First-principles data

formula & space group & case & method & remark & result \\
\hline
PdTiSi2 & Pmn21, #31 & - & PBE & - & formation energy -0.51 eV per atom \\
Al5Mo & P6322, #182 & - & PBEsol & doubtful: it includes the strain energy of another functional's geometry & formation energy -0.24 eV per atom \\
MoVS2Se2 & P-6m2, #187 & tungsten at the molybdenum position, 1 in every 4, with +2.4% equibiaxial strain parallel to (0001) in the ordered crystal's frame & PBEsol & - & density of states within about 0.4 eV of the Fermi level 0.246 states/eV per atom; spin polarisation near the Fermi level -14.58 %; net spin moment of the cell 3.488 μB; largest spin moment on one atom 1.075 μB \\
2H-WTe2 & P63/mmc & sheet, 3 layers & SCAN & - & ionization energy 4.71 eV \\
(110) CaSr surface & P4/mmm, #123 & 11.5-Å-thick slab & AM05 & - & calculated band gap 0.00 eV \\
(100) LiBGeO4 surface & I-4, #82 & 6.8-Å-thick slab & r2SCAN & - & ionization energy 5.91 eV \\
BaCd2SbBi & P3m1 & - & SevenNet-l3i5 (machine-learned potential) & - & formation energy -0.50 eV per atom \\
AlNiRuTa & P4mm, #99 & - & PBEsol & - & density of states within about 0.2 eV of the Fermi level 0.839 states/eV per atom; mean Fermi velocity 3.416 10⁵ m/s; shear modulus (Hill average) 63.66 GPa; Young's modulus (Hill average) 173.5 GPa; elastic constant C11 274.9 GPa; elastic constant C12 148.9 GPa \\